Simulation summary

Task: estimate the PBEsol result for Co [Fm-3m] (sheared along [1-10] on (111), cell otherwise free to relax).
Answer: length of the most stretched Co–Co bond at 14% shear strain 2.614 angstrom and length of the most stretched Co–Co bond at 17.5% shear strain 2.663 angstrom